Calculated properties

a-InGaZnO4 obtained at a quenching rate of 270 K ps⁻¹, O atom (bonded to 1 In and 3 Zn; to 4 Zn without the defect; 2.80 Å from the defect) at interstitial H (charge -1; as a hydroxyl; nearest metals Ga at 2.5 Å, Zn at 2.6 Å, Zn at 2.7 Å, In at 2.7 Å and Zn at 2.8 Å) / r2SCAN (remark: not checked against measurements; a learned potential made the glass; it may ionize in a larger cell; metals trap two of the electrons, and in HSE06 such forms are almost never as stable as charge +1; includes a lasting rearrangement of the glass; without the cell's charged background, about 0.2 eV higher per unit of positive charge; with the core hole its sign may differ) / initial-state O 1s core-level binding energy shift relative to the O average in the defect-free film -0.39 eV / defect-induced initial-state shift in the O 1s binding energy of the same atom -0.84 eV